At the TASK level, the (100) surface of SrMgSi (Pnma) (11.6 Å film) shows a conduction band minimum below the vacuum level of 3.72 eV. At the MS-B86bl level, RuPt3 (P4/mmm) shows a mean carrier speed at the Fermi energy of 4.186 10⁵ m/s. According to HSE06, the neutral P vacancy (site 1 of 4) in ordered In0.25Ga0.75P0.75As0.25 (Cm, No. 8) (32-atom supercell, elemental reference states) (remark: doubtful: it includes the strain energy of another functional's geometry) has a formation enthalpy of 4.15 eV. According to optB88-vdW, the (110) surface of PdAl (P213, No. 198) (10.3 Å thick film) (remark: doubtful: it includes the strain energy of another functional's geometry) has a surface energy σ of 1.75 J m-2. According to r2SCAN, Mo on the Si site in orthorhombic beryllium silicon nitride (substituted fraction x = 1/8) has a substitution energy of 4.86 eV. At the HISS level, a neutral Pt vacancy (next to 6 Se) in Nb2Pt3S8Se2 (P-3m1) (45-atom cell) (remark: doubtful: the cells may differ in a second way, such as a distortion that only some of them made, so their differences needn't come from the stated change) shows a density of states N(E) averaged over approximately E_F ± 0.4 eV of 0.139 states/eV per atom. At the r2SCAN level, PtGeTe (Pca21, No. 29) shows a theoretical band gap E_g of 0.19 eV. According to LDA, the (101) surface of PdIn4 (P4/nbm, No. 125) (8.5 Å thick film) (remark: doubtful: it includes the strain energy of another functional's geometry) has a surface energy σ of 0.79 J m-2.